DFT results

crystal	space group	case	functional	average distance from each atom to its closest neighbor [Å]	geometric slab thickness excluding atomic radii [Å]	minimum atomic pair distance r_min [Å]
Ir2Se3	Pbcn	(010) surface, 12.6 Å film	DFT (PBEsol)	2.421	12.05	2.369
PdNiGeSi (100)	Pmn2_1	3.4 Å film	DFT (PBEsol)	2.245	2.198	2.168